| Crystal | Case | Functional | Remark | Result |
|---|---|---|---|---|
| Ta atom occupying an Ti site in amorphous Ti35Al15N50 | sample mean, one value per site | PBEsol on r2SCAN geometries | not checked against measurements; a learned potential made the glass; other atoms move most in some hops; some hops don't start from their lowest state; sites were chosen for an easy hop of the host's atom | Em into a neighbouring V_Ti 0.65 eV; vacancy-hop activation energy relative to Ti self-diffusion (migration barrier difference minus binding energy) 0.00 eV |
| K atom occupying an Ti site in amorphous Ti38B25N37 | sample mean, one value per site | PBEsol on r2SCAN geometries | not checked against measurements; a learned potential made the glass; only 1 site gave a value; sites were chosen for an easy hop of the host's atom | Em into a neighbouring V_Ti 0.15 eV |
| Bi on Ti's site in amorphous Ti47N33O20 | mean over sites | RPBE on r2SCAN geometries | not checked against measurements; a learned potential made the glass; other atoms move most in some hops; some hops don't start from their lowest state; only 2 sites gave a value; sites were chosen for an easy hop of the host's atom | Em into a neighbouring V_Ti 0.25 eV |
| Y atom occupying an Ti site in amorphous TiSi | sample mean, one value per site | r2SCAN | not checked against measurements; a learned potential made the glass; some hops end in hardly any well; sites were chosen for an easy hop of the host's atom | Em into a neighbouring V_Ti 0.78 eV; vacancy-hop activation energy relative to Ti self-diffusion (migration barrier difference minus binding energy) -0.83 eV |
| Ag atom occupying an Ti site in amorphous TiB2 | sample mean, one value per site | PBEsol on r2SCAN geometries | not checked against measurements; a learned potential made the glass; sites were chosen for an easy hop of the host's atom | Em into a neighbouring V_Ti 0.84 eV |